{"compound": "the transition state of the gas-phase reaction Hf(MeCp)2(CH3)2 + Si(OH)(CH3)(OSiH3)2 → Hf(OSi(CH3)(OSiH3)2)(MeCp)2(CH3) + CH4", "system": "singlet path; second reactant: a molecular model of a silanol beside a methyl; surface modeled: a low-k organosilicate", "method": "ωB97X-D3(BJ)", "length of the breaking Hf–C bond [angstrom]": 2.52, "MBO of the breaking Hf–C bond": 0.73, "length of the breaking H–O bond [angstrom]": 1.06, "MBO of the breaking H–O bond": 0.59, "forming Hf–O bond length [angstrom]": 2.33, "MBO(Hf···O) for the bond being formed": 0.34}